Computed values

CsKNaAu3Bi2 [R3m] | revM11 | computed energy band gap 4.8 eV
rhombohedral Sr2AsPS6 [R3, rhombohedral] | LDA+SOC | computed E_g (direct) 2.067 eV
monoclinic Mn3FeAu2C2 [Pm, monoclinic] | PET-OMat-S (machine-learned potential) | modulus of rigidity (Hill average) 62.01 GPa | polycrystalline Young's modulus (Hill) 165.3 GPa | maximum phonon frequency at Γ (simulation cell) 642.9 cm^-1 | ΔH_mix relative to Mn2AuC (R-3m) and Fe2AuC (R-3m) -3.541 meV/atom | VRH Poisson's ratio 0.333 | longitudinal wave velocity of the polycrystalline aggregate 4.712 km s⁻¹
monoclinic W4Te5Se3 [Cm, monoclinic] | r2SCAN+rVV10 | ρ_calc 9.319 g/cc | nearest-neighbor distance averaged over all atoms 2.611 Å | cell parameter a 28.49 Å | unit-cell parameter b 3.446 Å | lattice constant c 5.952 Å | lattice angle β of the conventional cell 100.9 degrees
rhombohedral ScBiO3 [R-3, rhombohedral] | optB86b-vdW | computed E_g (direct) 2.378 eV
InAl3Sb4 [Pmm2], -1.6% uniaxial strain along [100] | r²SCAN | longest center-to-vertex distance in the Al coordination polyhedron 2.692 Å | average lateral strain 0.398 %
orthorhombic Li2SiSSe2 [Imm2, orthorhombic], on the lattice of Li2GeSSe2 | PBEsol | frequency of the lowest Γ-point optical mode (negative values denote imaginary frequencies) 46.94 cm^-1
Ba2TiSnO6 [Fm-3m] | RPA@r2SCAN (remark: doubtful: the cell and its end members may not have kept one structure) | ΔH_mix relative to BaSnO3 (Pm-3m) and BaTiO3 (Pm-3m) -10.34 meV/atom